crystal, space group, system, method, remark, result
Al, Fm-3m, "(111) cleavage through a layer of substitutional Cr on Al sites, chromium sheet concentration 3.63/nm², equivalent to 1 in every 4 primitive planar cells, neutral supercell, split at an interlayer distance of 2.30 Å", r2SCAN+rVV10 on r2SCAN geometries, not checked against measurements, relaxed work of separation (both faces together) 2.31 J/m²
Al2Pt, Fm-3m, "cleavage along the (100) plane, fluorite-type structure, with a stepped cut in a cell of 4.17 × 8.34 Å", PBEsol on rescaled r2SCAN geometries, not checked against measurements, "relaxed work of separation (both faces together, for the lowest structure found in r2SCAN) 3.43 J/m²"
Cu, Fm-3m, "cleavage through a sheet of Pb on Cu sites in the (111) plane, 4.52 Pb per nm² or 1 per 4 primitive cells of the plane, neutral cell, cut between atomic planes 2.06 Å apart", RPBE on rescaled r2SCAN geometries, not checked against measurements, relaxed work of separation (both faces together) 0.751 J/m²
ZrN, Fm-3m, "cleavage along the (100) plane, cleavage across an interplanar gap of 2.29 Å, exposing Zr and N atoms on each side", r2SCAN+rVV10 on r2SCAN geometries, not checked against measurements, "relaxed work of separation (both faces together, in the 1×1 cell) 3.74 J/m²; rigid work of separation (both faces together, unrelaxed) 4.16 J/m²; peak traction (in rigid separation, estimated at r2SCAN's peak opening) 31.0 GPa"
Ga2O3, C2/m, "cleavage along the (-111) plane, beta gallium oxide type, a longest, b shortest, beta = 104 deg, two oxygen-terminated faces formed by separating atomic layers originally 0.30 Å apart", r2SCAN+rVV10 on r2SCAN geometries, not checked against measurements, "relaxed work of separation (both faces together, in the 1×1 cell) 3.51 J/m²; rigid work of separation (both faces together, unrelaxed) 4.72 J/m²; peak traction (in rigid separation, estimated at r2SCAN's peak opening) 35.3 GPa"
Au, Fm-3m, "cleavage on the (111) plane, cut between atomic planes 2.38 Å apart", r2SCAN meta-GGA, not checked against measurements, "relaxed work of separation (both faces together, in the 1×1 cell) 1.752 J/m²; rigid work of separation (both faces together, unrelaxed) 1.76 J/m²; peak traction (in rigid separation) 12.9 GPa; opening at the peak traction 0.45 Å; rigid work of separation per broken bond 0.27 eV"
CdTe, F-43m, "cleavage along the (111) plane, cleaved between atomic layers 2.84 Å apart, one surface Cd-terminated and the other Te-terminated", r2SCAN+rVV10 on r2SCAN geometries, not checked against measurements; may depend on the slab's thickness, "relaxed work of separation (both faces together, in the 1×1 cell) 1.586 J/m²; rigid work of separation (both faces together, unrelaxed) 1.778 J/m²"
WSi2, I4/mmm, "cleavage along the (103) plane, C11b structure, cleaved between layers 2.00 Å apart, both surfaces terminated by W and Si", PBEsol on rescaled r2SCAN geometries, not checked against measurements, "relaxed work of separation (both faces together, in the 1×1 cell) 5.35 J/m²; rigid work of separation (both faces together, unrelaxed) 5.66 J/m²; peak traction (in rigid separation, estimated at r2SCAN's peak opening) 46.4 GPa"
PbS, Fm-3m, "cleavage along the (100) plane, cleavage across an interplanar gap of 2.99 Å, exposing Pb and S atoms on each side", r2SCAN+rVV10 on r2SCAN geometries, not checked against measurements; may depend on the slab's thickness, "relaxed work of separation (both faces together, in the 1×1 cell) 0.747 J/m²"
Ru, P63/mmc, "(0001) cleavage through a layer of substitutional Sc on Ru sites, scandium sheet concentration 3.95/nm², equivalent to 1 in every 4 primitive planar cells, neutral supercell, split at an interlayer distance of 2.13 Å", r2SCAN+rVV10 on r2SCAN geometries, not checked against measurements, relaxed work of separation (both faces together) 5.73 J/m²
TiN, Fm-3m, "cleavage along the (111) plane, cleaved along a stepped path, lateral cell parameters 5.98 Å, 5.98 Å and 60°", RPBE on rescaled r2SCAN geometries, not checked against measurements, "relaxed work of separation (both faces together, for the lowest structure found in r2SCAN) 4.41 J/m²"
AlRu, Pm-3m, "cleavage along the (100) plane, cut between atomic planes 1.49 Å apart, with Ru outermost on one side and Al on the other, reconstructed in a cell of 4.22 × 4.22 Å", RPBE on rescaled r2SCAN geometries, not checked against measurements; may be of another magnetic state, "relaxed work of separation (both faces together, for the lowest structure found in r2SCAN) 4.84 J/m²"
In, I4/mmm, "cleavage along the (001) plane, body-centred tetragonal structure, cut between atomic planes 2.52 Å apart", RPBE on rescaled r2SCAN geometries, "not checked against measurements; in r2SCAN the structure is unstable, or nearly so, even before it's strained", "relaxed work of separation (both faces together, in the 1×1 cell) 0.547 J/m²; rigid work of separation (both faces together, unrelaxed) 0.550 J/m²; peak traction (in rigid separation, estimated at r2SCAN's peak opening) 3.38 GPa"
HfO2, P21/c, "cleavage along the (001) plane, monoclinic baddeleyite phase, a < b < c, β = 100°, cleaved between atomic layers 0.21 Å apart, both surfaces O-terminated", r2SCAN meta-GGA, not checked against measurements, "relaxed work of separation (both faces together, in the 1×1 cell) 3.59 J/m²; rigid work of separation (both faces together, unrelaxed) 4.97 J/m²; peak traction (in rigid separation) 38.2 GPa; opening at the peak traction 0.49 Å; rigid work of separation per broken bond 0.91 eV"
NiSi2, Fm-3m, "cleavage on the (111) plane, fluorite-type structure, cut between atomic planes 1.55 Å apart, with Si outermost on both sides", RPBE on rescaled r2SCAN geometries, not checked against measurements, "relaxed work of separation (both faces together, in the 1×1 cell) 1.809 J/m²; rigid work of separation (both faces together, unrelaxed) 1.913 J/m²; peak traction (in rigid separation, estimated at r2SCAN's peak opening) 20.1 GPa"
TiSi2, Fddd, "cleavage along the (100) plane, C54, lattice parameters b < a < c, cleaved between adjacent Si planes spaced 0.62 Å apart", r2SCAN meta-GGA, not checked against measurements; r2SCAN probably overstates the clean faces' magnetism, "relaxed work of separation (both faces together, in the 1×1 cell) 3.83 J/m²; rigid work of separation (both faces together, unrelaxed) 4.15 J/m²; peak traction (in rigid separation) 26.2 GPa; opening at the peak traction 0.71 Å; rigid work of separation per broken bond 0.53 eV"
Fe, Im-3m, "cleavage on the (110) plane, cut between atomic planes 1.97 Å apart", r2SCAN+rVV10 on rescaled PBEsol geometries, not checked against measurements, "relaxed work of separation (both faces together, in the 1×1 cell) 5.71 J/m²; rigid work of separation (both faces together, unrelaxed) 5.72 J/m²; peak traction (in rigid separation, estimated at PBEsol's peak opening) 34.8 GPa"
Co, P63/mmc, "(0001) cleavage through a layer of substitutional Ga on Co sites, gallium sheet concentration 4.78/nm², equivalent to 1 in every 4 primitive planar cells, neutral supercell, split at an interlayer distance of 1.98 Å", DFT (PBEsol), not checked against measurements, relaxed work of separation (both faces together) 4.34 J/m²
NiSi, Pnma, "cleavage along the (001) plane, MnP-type structure, axes b < a < c, cut between atomic planes 0.93 Å apart, with Si outermost on both sides, reconstructed in a cell of 5.11 × 6.69 Å", r2SCAN+rVV10 on r2SCAN geometries, not checked against measurements, "relaxed work of separation (both faces together, for the lowest structure found in r2SCAN) 4.41 J/m²"
SiC, F-43m, "cleavage along the (110) plane, cleavage across an interplanar gap of 1.54 Å, exposing Si and C atoms on each side", r2SCAN+rVV10 on r2SCAN geometries, not checked against measurements, "relaxed work of separation (both faces together, in the 1×1 cell) 6.87 J/m²; rigid work of separation (both faces together, unrelaxed) 8.57 J/m²; peak traction (in rigid separation, estimated at r2SCAN's peak opening) 58.6 GPa"
MoSi2, I4/mmm, "cleavage along the (110) plane, C11b structure, cleaved between layers 2.26 Å apart, both surfaces terminated by Mo and Si", r2SCAN meta-GGA, not checked against measurements, "relaxed work of separation (both faces together, in the 1×1 cell) 4.59 J/m²; rigid work of separation (both faces together, unrelaxed) 4.74 J/m²; peak traction (in rigid separation) 35.8 GPa; opening at the peak traction 0.53 Å; rigid work of separation per broken bond 0.87 eV"
CoSi2, Fm-3m, "cleavage along the (100) plane, CaF2-type, cut across a 1.33 Å interplanar gap to give one Co- and one Si-terminated surface", RPBE on rescaled r2SCAN geometries, not checked against measurements; may be of another magnetic state, "relaxed work of separation (both faces together, in the 1×1 cell) 4.18 J/m²; rigid work of separation (both faces together, unrelaxed) 4.24 J/m²; peak traction (in rigid separation, estimated at r2SCAN's peak opening) 25.8 GPa"